Simulation summary

Compound, Case, Theory, Remark, Segregation energy from an interstitial site in bulk Ta (negative if bound) (most stable site) [eV]
F at the bcc Ta Σ5 (310)[001] symmetric tilt GB, one solute per 1.04 nm² of boundary area, DFT (r2SCAN), this method missed its lab check, -1.05